the removal of NH₂ from gaseous InH₂(NH₂) to leave InH₂ was studied in ωB97M-V//ωB97X-D3(BJ) (remark: not checked against measurements), where its dissociation energy at 0 K equals 3.30 eV.
the gas-phase dissociation GaMe(OiPr) → Ga(OiPr) + CH3 was studied in PBE0-D3(BJ)//ωB97X-D3(BJ) (remark: not checked against measurements), where its dissociation energy at 0 K equals 0.93 eV.
the gas-phase dissociation GeMeCl3 → GeCl3 + CH3 was studied in CCSD(T)//ωB97X-D3(BJ) (remark: not checked against measurements), where its dissociation energy at 0 K equals 3.43 eV.
Within r²SCAN-D4//ωB97X-D3(BJ), the gas-phase dissociation Te(SiMe3) → Te + SiMe3 (remark: not checked against measurements) is found to have a dissociation energy at 0 K of 2.84 eV.
Within ωB97M-V//ωB97X-D3(BJ), the gas-phase dissociation PMe2(NCO) → PMe(NCO) + CH3 (remark: not checked against measurements) is found to have a dissociation energy at 0 K of 3.07 eV.
the gas-phase dissociation HfCl3(NMe2) → HfCl3 + NMe2 was studied in ωB97M-V//ωB97X-D3(BJ) (remark: not checked against measurements), where its dissociation energy at 0 K equals 4.21 eV.
the gas-phase dissociation iPrOH → iPr + OH (parent molecule: isopropanol) was studied in ωB97M-V//ωB97X-D3(BJ) (remark: not checked against measurements), where its dissociation energy at 0 K equals 4.00 eV.
Within ωB97M-V//ωB97X-D3(BJ), the gas-phase dissociation In(Me-amd) → In + Me-amd (Me-amd: N,N'-dimethylacetamidinato) (remark: not checked against measurements) is found to have a dissociation energy at 0 K of 3.21 eV.